Task: estimate the LAK on r2SCAN geometries result for an O atom (bonded to 2 Ga and 2 Zn; 3.03 Å from the defect) at an O vacancy (charge 0; the missing O was bonded to 2 Ga and 2 Zn; nearest metals Ga at 1.5 Å, Zn at 1.6 Å, Zn at 2.3 Å, Ga at 2.7 Å and Ga at 3.5 Å) in amorphous In-Ga-Zn-O (In:Ga:Zn = 1:3:6) (remark: such values missed their lab check; a learned potential made the glass).
Answer: ¹⁷O quadrupole coupling C_Q (eQV_zz/h) -2.34 MHz

Q: What does LAK on r2SCAN geometries give for an O atom (neighbours In at 2.15 Å (which has 5 O), In at 2.16 Å (6 O), In at 2.16 Å (6 O), In at 2.33 Å (6 O); 2.38 Å from the defect) at interstitial H (charge -1; as H on metal; nearest metals In at 1.7 Å, In at 2.2 Å, In at 2.6 Å, In at 2.8 Å and In at 2.9 Å) in non-crystalline In2O3 (remark: such values missed their lab check; a learned potential made the glass; usually not the lowest form at this charge)?
A: The ¹⁷O quadrupole coupling C_Q (eQV_zz/h) is 2.32 MHz and the quadrupole asymmetry parameter η is 0.71.

Task: estimate the r²SCAN result for an O atom (bonded to 4 Zn; 3.56 Å from the defect) at an O vacancy (charge 0; the missing O was bonded to 2 In and 2 Zn; nearest metals In at 1.5 Å, Zn at 2.0 Å, In at 2.5 Å, Zn at 2.5 Å and Zn at 3.3 Å) in amorphous In-Zn-O with In:Zn = 1:5 (remark: such values missed their lab check; a learned potential made the glass; includes a lasting rearrangement of the glass).
Answer: ¹⁷O quadrupole coupling C_Q (eQV_zz/h) 3.24 MHz and quadrupole asymmetry parameter η 0.59

Task: estimate the LAK on r2SCAN geometries result for an O atom (bonded to 1 In and 2 Ga; 2.79 Å from the defect) at an O vacancy holding one H (charge -1; as H on metal; the missing O was bonded to 2 In and 2 Ga; nearest metals Ga at 1.6 Å, Ga at 1.7 Å, In at 2.5 Å, In at 2.9 Å and In at 3.5 Å) in amorphous In-Ga-Zn-O (In:Ga:Zn = 3:2:1) (remark: such values missed their lab check; a learned potential made the glass; metals trap two of the electrons, and in HSE06 such forms are almost never as stable as charge +1; includes a lasting rearrangement of the glass).
Answer: ¹⁷O quadrupole coupling C_Q (eQV_zz/h) 4.13 MHz

Q: What does r²SCAN give for an O atom (bonded to 1 Ga and 2 Zn; to 1 Ga and 3 Zn without the defect; 3.58 Å from the defect) at an O vacancy holding one H (charge -1; as H on metal; the missing O was bonded to 3 Ga; nearest metals Ga at 1.5 Å, Ga at 1.9 Å, Ga at 2.0 Å, Zn at 2.5 Å and Zn at 3.4 Å) in amorphous Ga-Zn-O with Ga:Zn = 1:2 (remark: such values missed their lab check; a learned potential made the glass; it may ionize in a larger cell; metals trap two of the electrons, and in HSE06 such forms are almost never as stable as charge +1)?
A: The ¹⁷O quadrupole coupling C_Q (eQV_zz/h) is 4.05 MHz and the quadrupole asymmetry parameter η is 0.77.

Task: estimate the LAK on r2SCAN geometries result for an O atom (bonded to 1 In and 3 Zn; 3.35 Å from the defect) (the higher in coupling of 2 such) at an O vacancy holding one H (charge -1; as H on metal; the missing O was bonded to 1 In and 3 Zn; nearest metals Zn at 1.5 Å, Zn at 1.9 Å, In at 2.2 Å, Zn at 2.7 Å and Zn at 2.9 Å) in amorphous In-Zn-O with In:Zn = 1:3 (remark: such values missed their lab check; a learned potential made the glass; it may ionize in a larger cell; metals trap two of the electrons, and in HSE06 such forms are almost never as stable as charge +1).
Answer: ¹⁷O quadrupole coupling C_Q (eQV_zz/h) -2.39 MHz

Q: What does r²SCAN give for an O atom (neighbours Ga at 1.86 Å (which has 4 O), In at 2.04 Å (5 O), In at 2.31 Å (5 O); 1.98 Å from the defect) at an O vacancy (charge +2; the missing O was bonded to 1 In and 2 Ga; nearest metals Ga at 2.2 Å, In at 2.2 Å, Ga at 2.8 Å, Zn at 3.0 Å and In at 3.1 Å) in amorphous In-Ga-Zn oxide (In:Ga:Zn = 2:3:1) (remark: such values missed their lab check; a learned potential made the glass)?
A: The ¹⁷O quadrupole coupling C_Q (eQV_zz/h) is 6.73 MHz and the quadrupole asymmetry parameter η is 0.12.

Task: estimate the HSE06 on r2SCAN geometries result for an O atom (bonded to 4 Zn; 3.08 Å from the defect) at interstitial H (charge -1; as a hydroxyl; nearest metals Zn at 2.4 Å, Zn at 2.7 Å, Zn at 2.7 Å, In at 2.8 Å and In at 2.9 Å) in amorphous In-Zn-O with In:Zn = 2:1 (remark: such values missed their lab check; a learned potential made the glass; it may ionize in a larger cell; metals trap two of the electrons, and in HSE06 such forms are almost never as stable as charge +1; includes a lasting rearrangement of the glass).
Answer: ¹⁷O quadrupole coupling C_Q (eQV_zz/h) -2.48 MHz

Task: estimate the r²SCAN result for an O atom (bonded to 2 In, 1 Ga and 1 Zn; 3.46 Å from the defect) at an O vacancy with one H 4.2 Å away (charge -1; as H on metal; the missing O was bonded to 2 In, 1 Ga and 1 Zn; the metals nearest to the vacant site are In at 1.6 Å, In at 2.0 Å, Zn at 2.2 Å, Ga at 3.3 Å and Ga at 3.4 Å) in non-crystalline InGaZnO4 (remark: such values missed their lab check; a learned potential made the glass; metals trap two of the electrons, and in HSE06 such forms are almost never as stable as charge +1).
Answer: ¹⁷O quadrupole coupling C_Q (eQV_zz/h) -2.28 MHz and quadrupole asymmetry parameter η 0.58

Task: estimate the r2SCAN with semicore states result for an O atom (bonded to 2 In, 1 Ga and 1 Zn at 1.94 to 2.22 Å) in amorphous In-Ga-Zn-O (In:Ga:Zn = 1:2:1) (defect-free quenched configuration #8) (remark: such values missed their lab check; a learned potential made the glass).
Answer: ¹⁷O quadrupole coupling C_Q (eQV_zz/h) -2.08 MHz

Q: What does r²SCAN give for an O atom (bonded to 4 In; 3.66 Å from the defect) at interstitial H (charge -1; as a hydroxyl; nearest metals In at 2.5 Å, In at 2.5 Å, Ga at 2.5 Å, Ga at 2.6 Å and In at 2.6 Å) in amorphous In-Ga-O with In:Ga = 1:2 (remark: such values missed their lab check; a learned potential made the glass; metals trap two of the electrons, and in HSE06 such forms are almost never as stable as charge +1)?
A: The ¹⁷O quadrupole coupling C_Q (eQV_zz/h) is 2.99 MHz and the quadrupole asymmetry parameter η is 0.53.

Task: estimate the r2SCAN with semicore states result for an O atom (bonded to 2 Ga and 1 Zn at 1.78 to 2.11 Å) in amorphous Ga-Zn-O with Ga:Zn = 5:1 (defect-free quenched configuration #4) (remark: such values missed their lab check; a learned potential made the glass).
Answer: ¹⁷O quadrupole coupling C_Q (eQV_zz/h) -4.76 MHz

Q: What does HSE06 on r2SCAN geometries give for an O atom (bonded to 2 In and 1 Ga; 3.79 Å from the defect) at interstitial H (charge -1; as H on metal; nearest metals Ga at 1.6 Å, In at 2.3 Å, In at 2.9 Å, In at 3.5 Å and In at 3.6 Å) in amorphous In-Ga oxide (In:Ga = 2:1) (remark: such values missed their lab check; a learned potential made the glass; usually not the lowest form at this charge; includes a lasting rearrangement of the glass)?
A: The ¹⁷O quadrupole coupling C_Q (eQV_zz/h) is 5.61 MHz.

Q: What does r2SCAN with semicore states give for an O atom (bonded to 2 In, 1 Ga and 1 Zn at 1.87 to 2.39 Å) in amorphous In-Ga-Zn oxide (In:Ga:Zn = 2:1:3) (defect-free, quenched sample 3) (remark: such values missed their lab check; a learned potential made the glass)?
A: The ¹⁷O quadrupole coupling C_Q (eQV_zz/h) is 2.83 MHz.

Task: estimate the HSE06 on r2SCAN geometries result for an O atom (bonded to 2 In, 1 Ga and 2 Zn; to 1 In, 1 Ga and 2 Zn without the defect; 2.61 Å from the defect) at interstitial H (charge +1; as a hydroxyl; nearest metals Zn at 2.4 Å, Ga at 2.5 Å, In at 2.7 Å, In at 2.7 Å and In at 3.0 Å) in amorphous In-Ga-Zn-O (In:Ga:Zn = 5:1:6) (remark: such values missed their lab check; a learned potential made the glass; includes a lasting rearrangement of the glass).
Answer: ¹⁷O quadrupole coupling C_Q (eQV_zz/h) -2.33 MHz

Q: What does r²SCAN give for an O atom (bonded to 2 In and 1 Zn; 3.21 Å from the defect) at interstitial H (charge +1; as a hydroxyl; nearest metals Zn at 2.2 Å, In at 2.6 Å, In at 2.7 Å, In at 2.7 Å and In at 2.9 Å) in amorphous In-Zn-O with In:Zn = 1:1 (remark: such values missed their lab check; a learned potential made the glass)?
A: The ¹⁷O quadrupole coupling C_Q (eQV_zz/h) is 2.67 MHz and the quadrupole asymmetry parameter η is 0.71.

Task: estimate the LAK on r2SCAN geometries result for an O atom (bonded to 3 Ga; to 1 In and 3 Ga without the defect; 2.95 Å from the defect) at an O vacancy with one H 4.1 Å away (charge +1; as H on metal; the missing O was bonded to 3 Ga; the metals nearest to the vacant site are Ga at 2.2 Å, Ga at 2.6 Å, Ga at 2.9 Å, Ga at 3.1 Å and Ga at 3.1 Å) in amorphous In-Ga-O with In:Ga = 1:5 (remark: such values missed their lab check; a learned potential made the glass).
Answer: ¹⁷O quadrupole coupling C_Q (eQV_zz/h) 4.04 MHz

Task: estimate the LAK on r2SCAN geometries result for an O atom (bonded to 1 In and 2 Ga at 1.87 to 2.02 Å) in amorphous In-Ga-Zn-O (In:Ga:Zn = 1:4:1) (defect-free quenched configuration #6) (remark: such values missed their lab check; a learned potential made the glass).
Answer: ¹⁷O quadrupole coupling C_Q (eQV_zz/h) 5.85 MHz

Q: What does HSE06 on r2SCAN geometries give for an O atom (bonded to 1 Ga and 2 Zn; 3.35 Å from the defect) at interstitial H (charge -1; as H on metal; nearest metals Zn at 1.6 Å, Zn at 2.0 Å, Zn at 3.2 Å, Ga at 3.2 Å and Zn at 3.5 Å) in amorphous Ga-Zn-O with Ga:Zn = 1:1 (remark: such values missed their lab check; a learned potential made the glass; usually not the lowest form at this charge; the sign means little, as η is near 1)?
A: The ¹⁷O quadrupole coupling C_Q (eQV_zz/h) is -3.16 MHz.

Task: estimate the r2SCAN with semicore states result for an O atom (bonded to 4 Zn at 1.96 to 2.06 Å) in amorphous Ga-Zn-O with Ga:Zn = 1:5 (defect-free quenched configuration #7) (remark: such values missed their lab check; a learned potential made the glass).
Answer: ¹⁷O quadrupole coupling C_Q (eQV_zz/h) 3.55 MHz

Task: estimate the r²SCAN result for an O atom (bonded to 2 In and 1 Ga; 3.40 Å from the defect) at an O vacancy (charge +2; the missing O was bonded to 1 In and 2 Ga; nearest metals Ga at 1.8 Å, In at 1.9 Å, Ga at 2.9 Å, Ga at 3.2 Å and In at 3.7 Å) in amorphous In-Ga oxide (In:Ga = 1:1) (remark: such values missed their lab check; a learned potential made the glass).
Answer: ¹⁷O quadrupole coupling C_Q (eQV_zz/h) 4.85 MHz and quadrupole asymmetry parameter η 0.44

Q: What does LAK on r2SCAN geometries give for an O atom (bonded to 3 In and 1 Ga; 3.88 Å from the defect) at an O vacancy holding two H (charge 0; as two H on metals; the missing O was bonded to 4 In; nearest metals In at 2.2 Å, In at 2.2 Å, In at 2.2 Å, In at 2.4 Å and In at 3.7 Å) in amorphous In-Ga-O with In:Ga = 3:1 (remark: such values missed their lab check; a learned potential made the glass; the sign means little, as η is near 1)?
A: The ¹⁷O quadrupole coupling C_Q (eQV_zz/h) is -3.12 MHz.

Q: What does LAK on r2SCAN geometries give for an O atom (bonded to 1 In and 3 Zn; 2.88 Å from the defect) at an O vacancy holding one H (charge -1; as H on metal; the missing O was bonded to 1 Ga and 2 Zn; nearest metals Zn at 1.4 Å, Ga at 1.8 Å, Zn at 2.0 Å, Zn at 3.4 Å and In at 3.6 Å) in amorphous In-Ga-Zn-O (In:Ga:Zn = 1:1:4) (remark: such values missed their lab check; a learned potential made the glass; it may ionize in a larger cell; metals trap two of the electrons, and in HSE06 such forms are almost never as stable as charge +1)?
A: The ¹⁷O quadrupole coupling C_Q (eQV_zz/h) is -2.33 MHz.

Q: What does LAK on r2SCAN geometries give for an O atom (bonded to 1 Ga and 2 Zn; to 1 In, 1 Ga and 2 Zn without the defect; 3.09 Å from the defect) at an O vacancy holding two H (charge +2; as one H on metal and a hydroxyl; the missing O was bonded to 3 In and 1 Zn; nearest metals Zn at 1.9 Å, In at 2.1 Å, In at 2.2 Å, Ga at 3.7 Å and In at 3.8 Å) in amorphous In-Ga-Zn-O (In:Ga:Zn = 2:1:2) (remark: such values missed their lab check; a learned potential made the glass; the sign means little, as η is near 1)?
A: The ¹⁷O quadrupole coupling C_Q (eQV_zz/h) is -2.16 MHz.

Q: What does LAK on r2SCAN geometries give for an O atom (bonded to 3 In and 1 Zn; 2.51 Å from the defect) at an O vacancy holding one H (charge +1; as H on metal; the missing O was bonded to 3 In and 1 Zn; nearest metals Zn at 1.9 Å, In at 2.1 Å, In at 2.2 Å, In at 2.8 Å and Zn at 3.0 Å) in amorphous In-Ga-Zn-O (In:Ga:Zn = 5:1:3) (remark: such values missed their lab check; a learned potential made the glass)?
A: The ¹⁷O quadrupole coupling C_Q (eQV_zz/h) is -2.31 MHz.

Task: estimate the r2SCAN with semicore states result for an O atom (bonded to 2 In and 2 Zn at 1.98 to 2.24 Å) in amorphous In-Zn oxide (In:Zn = 1:2) (defect-free, quenched sample 7) (remark: such values missed their lab check; a learned potential made the glass).
Answer: ¹⁷O quadrupole coupling C_Q (eQV_zz/h) -3.01 MHz

Task: estimate the HSE06 on r2SCAN geometries result for an O atom (bonded to 2 In and 1 Zn; 3.25 Å from the defect) at interstitial H (charge -1; as H on metal; nearest metals In at 1.8 Å, In at 2.3 Å, In at 2.4 Å, In at 3.6 Å and In at 3.7 Å) in amorphous In-Zn-O with In:Zn = 5:1 (remark: such values missed their lab check; a learned potential made the glass; usually not the lowest form at this charge; includes a lasting rearrangement of the glass).
Answer: ¹⁷O quadrupole coupling C_Q (eQV_zz/h) 3.92 MHz